Simulation summary

We ran rVV10 on HfZrSe₂Te₂ (C2/m, monoclinic) (-0.8% (100) biaxial strain) and found that its lowest optical phonon at the zone centre (negative if imaginary) is 56.97 cm⁻¹.
We ran PET-OMat-S (machine-learned potential) on In4GaAsSb4 (R3m) (remark: metallic, and in good metals electrons carry most of the heat; the lattice part leaves out scattering by electrons, so may be too high) and found that its lowest optical phonon at the zone centre (negative if imaginary) is 21.47 cm⁻¹, its mean lattice thermal conductivity at 300 K is 7.621 W/(m K), its lattice thermal conductivity across the c axis at 300 K is 8.051 W/(m K) and its mean lattice thermal conductivity at 300 K with a single isotope of each element is 7.652 W/(m K).
When BaSrSn (F-43m, cubic) is calculated with PET-MAD-S 1.6+D3(BJ) (machine-learned potential), the lowest optical phonon at the zone centre (negative if imaginary) is 94.22 cm⁻¹.
We ran r2SCAN+D3(BJ)-ATM on KHBr₂ (C2/c, monoclinic) (using the KHI₂ cell parameters) and found that its lowest optical phonon at the zone centre (negative if imaginary) is -38.94 cm⁻¹, its mean electronic relative permittivity is 2.235 and its long-wavelength refractive index (mean over directions) is 1.495.
We ran r2SCAN on Ag₂Ga₂S₃Te (C2, monoclinic) (-3% (001) biaxial strain) and found that its lowest optical phonon at the zone centre (negative if imaginary) is 12.52 cm⁻¹.
As measured, Y2O3 (Ia-3) at ambient pressure has an electronic permittivity of 3.72 (square of refractive index) and a refractive index of 1.92 (at 589 nm). We ran r2SCAN on A-type Y₂O₃ (at 8 GPa) and found that its lowest optical phonon at the zone centre (negative if imaginary) is 151.8 cm⁻¹, its mean electronic relative permittivity is 4.149, its long-wavelength refractive index (mean over directions) is 2.037 and its birefringence (extraordinary less ordinary index) is -0.044.
When ZrSnO₄ (Cmmm, orthorhombic) (at 8 GPa) is calculated with LDA, the lowest optical phonon at the zone centre (negative if imaginary) is 46.93 cm⁻¹.
When InYO₂ (P6₃/mmc, hexagonal) (using the InBiO₂ cell parameters) is calculated with r2SCAN, the lowest optical phonon at the zone centre (negative if imaginary) is 47.94 cm⁻¹.